Calculated properties

We ran r²SCAN on NbV (Pm-3m) and found that its imaginary part of the dielectric constant due to interband transitions at 0.5 eV is 73, its imaginary part of the dielectric constant due to interband transitions at 0.75 eV is 58, its imaginary part of the dielectric constant due to interband transitions at 1 eV is 30, its imaginary part of the dielectric constant due to interband transitions at 1.25 eV is 22, its imaginary part of the dielectric constant due to interband transitions at 1.5 eV is 22 and its imaginary part of the dielectric constant due to interband transitions at 2 eV is 22.
When ZrIr2Si2 (P4/nmm) is calculated with r²SCAN, the imaginary part of the dielectric constant due to interband transitions at 3 eV is 15 and the imaginary part of the dielectric constant due to interband transitions at 5 eV is 11.
When La8Au2In (C2/m) is calculated with r²SCAN, the imaginary part of the dielectric constant due to interband transitions at 0.5 eV is 93, the imaginary part of the dielectric constant due to interband transitions at 0.75 eV is 60, the imaginary part of the dielectric constant due to interband transitions at 1 eV is 50, the imaginary part of the dielectric constant due to interband transitions at 1.25 eV is 42, the imaginary part of the dielectric constant due to interband transitions at 1.5 eV is 33 and the imaginary part of the dielectric constant due to interband transitions at 2 eV is 22.
When LaCuZn (P-6m2) is calculated with r²SCAN, the imaginary part of the dielectric constant due to interband transitions at 0.5 eV is 83, the imaginary part of the dielectric constant due to interband transitions at 0.75 eV is 56, the imaginary part of the dielectric constant due to interband transitions at 1 eV is 48, the imaginary part of the dielectric constant due to interband transitions at 1.25 eV is 36, the imaginary part of the dielectric constant due to interband transitions at 1.5 eV is 26 and the imaginary part of the dielectric constant due to interband transitions at 2 eV is 9.9.
We ran r²SCAN on BaSc2As2O (P4/mmm) and found that its imaginary part of the dielectric constant due to interband transitions at 3 eV is 10 and its imaginary part of the dielectric constant due to interband transitions at 5 eV is 7.7.
We ran r²SCAN on Fe2Pd3Cu (P4/mmm) and found that its imaginary part of the dielectric constant due to interband transitions at 0.5 eV is 36, its imaginary part of the dielectric constant due to interband transitions at 0.75 eV is 28, its imaginary part of the dielectric constant due to interband transitions at 1 eV is 26, its imaginary part of the dielectric constant due to interband transitions at 1.25 eV is 25, its imaginary part of the dielectric constant due to interband transitions at 1.5 eV is 24 and its imaginary part of the dielectric constant due to interband transitions at 2 eV is 24.
When SrZnSn2 (P21/m) is calculated with r²SCAN, the imaginary part of the dielectric constant due to interband transitions at 3 eV is 20 and the imaginary part of the dielectric constant due to interband transitions at 5 eV is 5.0.
When Sr2Pt4In3Ga (P-4m2) is calculated with r²SCAN, the imaginary part of the dielectric constant due to interband transitions at 0.5 eV is 89, the imaginary part of the dielectric constant due to interband transitions at 0.75 eV is 57, the imaginary part of the dielectric constant due to interband transitions at 1 eV is 34, the imaginary part of the dielectric constant due to interband transitions at 1.25 eV is 23, the imaginary part of the dielectric constant due to interband transitions at 1.5 eV is 19 and the imaginary part of the dielectric constant due to interband transitions at 2 eV is 14.
When Ca3Pt2As3 (Cmcm) is calculated with r²SCAN, the imaginary part of the dielectric constant due to interband transitions at 3 eV is 11 and the imaginary part of the dielectric constant due to interband transitions at 5 eV is 6.4.
We ran r²SCAN on Nd3Ga (Pm-3m) and found that its imaginary part of the dielectric constant due to interband transitions at 0.5 eV is 31, its imaginary part of the dielectric constant due to interband transitions at 0.75 eV is 39, its imaginary part of the dielectric constant due to interband transitions at 1 eV is 29, its imaginary part of the dielectric constant due to interband transitions at 1.25 eV is 32, its imaginary part of the dielectric constant due to interband transitions at 1.5 eV is 37 and its imaginary part of the dielectric constant due to interband transitions at 2 eV is 31.
We ran r²SCAN on Pt2AuGa4 (C2/m) and found that its imaginary part of the dielectric constant due to interband transitions at 0.5 eV is 63, its imaginary part of the dielectric constant due to interband transitions at 0.75 eV is 43, its imaginary part of the dielectric constant due to interband transitions at 1 eV is 34, its imaginary part of the dielectric constant due to interband transitions at 1.25 eV is 23, its imaginary part of the dielectric constant due to interband transitions at 1.5 eV is 13 and its imaginary part of the dielectric constant due to interband transitions at 2 eV is 8.9.
We ran r²SCAN on LiAcPt2In (I-4m2) and found that its imaginary part of the dielectric constant due to interband transitions at 0.5 eV is 55, its imaginary part of the dielectric constant due to interband transitions at 0.75 eV is 68, its imaginary part of the dielectric constant due to interband transitions at 1 eV is 52, its imaginary part of the dielectric constant due to interband transitions at 1.25 eV is 30, its imaginary part of the dielectric constant due to interband transitions at 1.5 eV is 16 and its imaginary part of the dielectric constant due to interband transitions at 2 eV is 10.
When fluorite-type neptunium dihydride is calculated with r²SCAN, the imaginary part of the dielectric constant due to interband transitions at 0.5 eV is 6.0, the imaginary part of the dielectric constant due to interband transitions at 0.75 eV is 21, the imaginary part of the dielectric constant due to interband transitions at 1 eV is 16, the imaginary part of the dielectric constant due to interband transitions at 1.25 eV is 12, the imaginary part of the dielectric constant due to interband transitions at 1.5 eV is 9.0 and the imaginary part of the dielectric constant due to interband transitions at 2 eV is 12.
We ran r²SCAN on Ba2MgZn3In4 (P-4m2) and found that its imaginary part of the dielectric constant due to interband transitions at 3 eV is 12 and its imaginary part of the dielectric constant due to interband transitions at 5 eV is 4.1.
When La4Al13 (C2/m) is calculated with r²SCAN, the imaginary part of the dielectric constant due to interband transitions at 0.5 eV is 87, the imaginary part of the dielectric constant due to interband transitions at 0.75 eV is 63, the imaginary part of the dielectric constant due to interband transitions at 1 eV is 51, the imaginary part of the dielectric constant due to interband transitions at 1.25 eV is 45, the imaginary part of the dielectric constant due to interband transitions at 1.5 eV is 39 and the imaginary part of the dielectric constant due to interband transitions at 2 eV is 28.
We ran r²SCAN on Mo3AuN (Pm-3m) and found that its imaginary part of the dielectric constant due to interband transitions at 0.5 eV is 61, its imaginary part of the dielectric constant due to interband transitions at 0.75 eV is 51, its imaginary part of the dielectric constant due to interband transitions at 1 eV is 51, its imaginary part of the dielectric constant due to interband transitions at 1.25 eV is 41, its imaginary part of the dielectric constant due to interband transitions at 1.5 eV is 32 and its imaginary part of the dielectric constant due to interband transitions at 2 eV is 25.
When CaTiIr2Si (I-4m2) is calculated with r²SCAN, the imaginary part of the dielectric constant due to interband transitions at 0.5 eV is 34, the imaginary part of the dielectric constant due to interband transitions at 0.75 eV is 25, the imaginary part of the dielectric constant due to interband transitions at 1 eV is 20, the imaginary part of the dielectric constant due to interband transitions at 1.25 eV is 26, the imaginary part of the dielectric constant due to interband transitions at 1.5 eV is 19 and the imaginary part of the dielectric constant due to interband transitions at 2 eV is 10.
When Zr8O2N3 (C2/m) is calculated with r²SCAN, the imaginary part of the dielectric constant due to interband transitions at 0.5 eV is 46, the imaginary part of the dielectric constant due to interband transitions at 0.75 eV is 36, the imaginary part of the dielectric constant due to interband transitions at 1 eV is 29, the imaginary part of the dielectric constant due to interband transitions at 1.25 eV is 19, the imaginary part of the dielectric constant due to interband transitions at 1.5 eV is 20 and the imaginary part of the dielectric constant due to interband transitions at 2 eV is 16.
When Mn2Pd3Pt (Cmmm) is calculated with r²SCAN, the imaginary part of the dielectric constant due to interband transitions at 0.5 eV is 53, the imaginary part of the dielectric constant due to interband transitions at 0.75 eV is 35, the imaginary part of the dielectric constant due to interband transitions at 1 eV is 38, the imaginary part of the dielectric constant due to interband transitions at 1.25 eV is 30, the imaginary part of the dielectric constant due to interband transitions at 1.5 eV is 27 and the imaginary part of the dielectric constant due to interband transitions at 2 eV is 27.
When Ba2SrAg6 (P6/mmm) is calculated with r²SCAN, the imaginary part of the dielectric constant due to interband transitions at 0.5 eV is 34, the imaginary part of the dielectric constant due to interband transitions at 0.75 eV is 28, the imaginary part of the dielectric constant due to interband transitions at 1 eV is 14, the imaginary part of the dielectric constant due to interband transitions at 1.25 eV is 16, the imaginary part of the dielectric constant due to interband transitions at 1.5 eV is 22 and the imaginary part of the dielectric constant due to interband transitions at 2 eV is 12.
When TiPd2Pt (Amm2) is calculated with r²SCAN, the imaginary part of the dielectric constant due to interband transitions at 3 eV is 29 and the imaginary part of the dielectric constant due to interband transitions at 5 eV is 6.8.
We ran r²SCAN on Ru2RhPt6 (C2/m) and found that its imaginary part of the dielectric constant due to interband transitions at 3 eV is 14 and its imaginary part of the dielectric constant due to interband transitions at 5 eV is 4.7.
When TiV2Mo6 (C2/m) is calculated with r²SCAN, the imaginary part of the dielectric constant due to interband transitions at 3 eV is 22 and the imaginary part of the dielectric constant due to interband transitions at 5 eV is 16.
When Ta2IrGa3 (P63/mmc) is calculated with r²SCAN, the imaginary part of the dielectric constant due to interband transitions at 3 eV is 18 and the imaginary part of the dielectric constant due to interband transitions at 5 eV is 14.
When Ba2Pd4Zn3Ga (P-4m2) is calculated with r²SCAN, the imaginary part of the dielectric constant due to interband transitions at 0.5 eV is 87, the imaginary part of the dielectric constant due to interband transitions at 0.75 eV is 48, the imaginary part of the dielectric constant due to interband transitions at 1 eV is 34, the imaginary part of the dielectric constant due to interband transitions at 1.25 eV is 26, the imaginary part of the dielectric constant due to interband transitions at 1.5 eV is 21 and the imaginary part of the dielectric constant due to interband transitions at 2 eV is 14.
When LaRh6Si4 (P-6m2) is calculated with r²SCAN, the imaginary part of the dielectric constant due to interband transitions at 0.5 eV is 19, the imaginary part of the dielectric constant due to interband transitions at 0.75 eV is 31, the imaginary part of the dielectric constant due to interband transitions at 1 eV is 31, the imaginary part of the dielectric constant due to interband transitions at 1.25 eV is 26, the imaginary part of the dielectric constant due to interband transitions at 1.5 eV is 22 and the imaginary part of the dielectric constant due to interband transitions at 2 eV is 25.
When Ba2Au4Zn3Al (P-4m2) is calculated with r²SCAN, the imaginary part of the dielectric constant due to interband transitions at 0.5 eV is 94, the imaginary part of the dielectric constant due to interband transitions at 0.75 eV is 51, the imaginary part of the dielectric constant due to interband transitions at 1 eV is 39, the imaginary part of the dielectric constant due to interband transitions at 1.25 eV is 26, the imaginary part of the dielectric constant due to interband transitions at 1.5 eV is 23 and the imaginary part of the dielectric constant due to interband transitions at 2 eV is 16.
We ran r²SCAN on Sc2TiZnC (P4/mmm) and found that its imaginary part of the dielectric constant due to interband transitions at 0.5 eV is 36, its imaginary part of the dielectric constant due to interband transitions at 0.75 eV is 24, its imaginary part of the dielectric constant due to interband transitions at 1 eV is 19, its imaginary part of the dielectric constant due to interband transitions at 1.25 eV is 15, its imaginary part of the dielectric constant due to interband transitions at 1.5 eV is 18 and its imaginary part of the dielectric constant due to interband transitions at 2 eV is 16.
When ScZrCu (I4mm) is calculated with r²SCAN, the imaginary part of the dielectric constant due to interband transitions at 3 eV is 8.9 and the imaginary part of the dielectric constant due to interband transitions at 5 eV is 7.7.
When RhPd5Sn2 (Pbam) is calculated with r²SCAN, the imaginary part of the dielectric constant due to interband transitions at 0.5 eV is 34, the imaginary part of the dielectric constant due to interband transitions at 0.75 eV is 39, the imaginary part of the dielectric constant due to interband transitions at 1 eV is 39, the imaginary part of the dielectric constant due to interband transitions at 1.25 eV is 50, the imaginary part of the dielectric constant due to interband transitions at 1.5 eV is 53 and the imaginary part of the dielectric constant due to interband transitions at 2 eV is 28.
We ran r²SCAN on Hf4GaSb (P4/mcc) and found that its imaginary part of the dielectric constant due to interband transitions at 0.5 eV is 46, its imaginary part of the dielectric constant due to interband transitions at 0.75 eV is 34, its imaginary part of the dielectric constant due to interband transitions at 1 eV is 28, its imaginary part of the dielectric constant due to interband transitions at 1.25 eV is 19, its imaginary part of the dielectric constant due to interband transitions at 1.5 eV is 18 and its imaginary part of the dielectric constant due to interband transitions at 2 eV is 17.
When LaYAu3 (Cmcm) is calculated with r²SCAN, the imaginary part of the dielectric constant due to interband transitions at 3 eV is 5.3 and the imaginary part of the dielectric constant due to interband transitions at 5 eV is 7.0.